First-principles data

r²SCAN+rVV10 predicts that BaCuSiTe<sub>3</sub> (Pc) has an electron DOS mass m<sub>de</sub> of 2.4 m_e, a N<sub>C</sub> (300 K) of 9.1e+19 cm⁻³, an energy separation to the next conduction band of 0.03 eV, a hole effective mass m<sub>h</sub>* of 1.3 m_e, an effective hole mass for density of states calculations of 1.6 m_e and a valence band effective density of states N<sub>v</sub> at 300 K of 5e+19 cm⁻³.
DFT-r2SCAN gives YCuSnS3 (#63) an electron DOS mass m<sub>de</sub> of 2.7 m_e, a N<sub>C</sub> (300 K) of 1.1e+20 cm⁻³, an energy separation to the next conduction band of 0.19 eV, a hole effective mass m<sub>h</sub>* of 0.97 m_e, an effective hole mass for density of states calculations of 0.97 m_e and a valence band effective density of states N<sub>v</sub> at 300 K of 2.4e+19 cm⁻³.
r²SCAN+U predicts that CaCr2(PO4)2 (P-1) has an electron DOS mass m<sub>de</sub> of 9.9 m_e, a N<sub>C</sub> (300 K) of 7.9e+20 cm⁻³, an energy difference from the first conduction band to the next with the same spin of 0.01 eV, an effective hole mass for density of states calculations of 12 m_e, a valence band effective density of states N<sub>v</sub> at 300 K of 1.1e+21 cm⁻³ and an E(VB) − E(VB−1) in the spin channel of the valence-band maximum of 0.02 eV.
r²SCAN+U predicts that Na<sub>4</sub>UMo<sub>4</sub>O<sub>16</sub> (I4<sub>1</sub>/a) has an electron DOS mass m<sub>de</sub> of 14 m_e, a N<sub>C</sub> (300 K) of 1.4e+21 cm⁻³, an energy difference from the first conduction band to the next with the same spin of 0.00 eV, an energy of the opposite-spin conduction band minimum above the CBM of 0.69 eV, an effective hole mass for density of states calculations of 14 m_e and a valence band effective density of states N<sub>v</sub> at 300 K of 1.3e+21 cm⁻³.
r²SCAN+rVV10 gives CsCuHgSe<sub>2</sub> (Cmme) an electron DOS mass m<sub>de</sub> of 0.33 m_e, a N<sub>C</sub> (300 K) of 4.8e+18 cm⁻³, an energy separation to the next conduction band of 0.12 eV, a hole effective mass m<sub>h</sub>* of 1.0 m_e, an effective hole mass for density of states calculations of 1.0 m_e and a valence band effective density of states N<sub>v</sub> at 300 K of 2.5e+19 cm⁻³.
DFT-r2SCAN gives Cu2ZrSeS2 (C2/m) an electron DOS mass m<sub>de</sub> of 1.0 m_e, a N<sub>C</sub> (300 K) of 2.6e+19 cm⁻³, an energy separation to the next conduction band of 0.54 eV, a hole effective mass m<sub>h</sub>* of 0.63 m_e, an effective hole mass for density of states calculations of 0.81 m_e and a valence band effective density of states N<sub>v</sub> at 300 K of 1.8e+19 cm⁻³.
r²SCAN+rVV10 gives C<sub>10</sub>H<sub>22</sub>Cl<sub>4</sub>Cu<sub>2</sub>N<sub>2</sub> (P2<sub>1</sub>/c) an electron DOS mass m<sub>de</sub> of 1.9 m_e, a N<sub>C</sub> (300 K) of 6.6e+19 cm⁻³, an energy separation to the next conduction band of 0.01 eV, a hole effective mass m<sub>h</sub>* of 14 m_e, an effective hole mass for density of states calculations of 13 m_e and a valence band effective density of states N<sub>v</sub> at 300 K of 1.2e+21 cm⁻³.
DFT-r2SCAN predicts that HoYN<sub>2</sub> (R-3m) has an electron DOS mass m<sub>de</sub> of 0.61 m_e, a N<sub>C</sub> (300 K) of 1.2e+19 cm⁻³, a hole effective mass m<sub>h</sub>* of 0.49 m_e, an effective hole mass for density of states calculations of 1.2 m_e, a valence band effective density of states N<sub>v</sub> at 300 K of 3.3e+19 cm⁻³ and a splitting of the top two valence bands of 0.00 eV.
DFT-r2SCAN predicts that KYHP<sub>3</sub>O<sub>10</sub> (P-1) has an electron DOS mass m<sub>de</sub> of 0.54 m_e, a N<sub>C</sub> (300 K) of 1e+19 cm⁻³, an energy separation to the next conduction band of 0.58 eV, a hole effective mass m<sub>h</sub>* of 6.9 m_e, an effective hole mass for density of states calculations of 5.5 m_e and a valence band effective density of states N<sub>v</sub> at 300 K of 3.3e+20 cm⁻³.
DFT-r2SCAN predicts that LiAgTiF6 (P-31c) has an electron DOS mass m<sub>de</sub> of 20 m_e, a N<sub>C</sub> (300 K) of 2.2e+21 cm⁻³, an energy separation to the next conduction band of 0.00 eV, a hole effective mass m<sub>h</sub>* of 8.9 m_e, an effective hole mass for density of states calculations of 14 m_e and a valence band effective density of states N<sub>v</sub> at 300 K of 1.3e+21 cm⁻³.
r²SCAN+rVV10 predicts that FrRbAg<sub>2</sub>Te<sub>2</sub> (P-3m1) has an electron DOS mass m<sub>de</sub> of 0.13 m_e, a N<sub>C</sub> (300 K) of 1.2e+18 cm⁻³, an energy separation to the next conduction band of 0.63 eV, a hole effective mass m<sub>h</sub>* of 0.39 m_e, an effective hole mass for density of states calculations of 1.0 m_e and a valence band effective density of states N<sub>v</sub> at 300 K of 2.5e+19 cm⁻³.
r²SCAN+rVV10 predicts that Th(HPO<sub>3</sub>)<sub>2</sub> (P-3m1) has an electron DOS mass m<sub>de</sub> of 6.0 m_e, a N<sub>C</sub> (300 K) of 3.7e+20 cm⁻³, an energy separation to the next conduction band of 0.09 eV, a hole effective mass m<sub>h</sub>* of 2.9 m_e, an effective hole mass for density of states calculations of 2.9 m_e and a valence band effective density of states N<sub>v</sub> at 300 K of 1.3e+20 cm⁻³.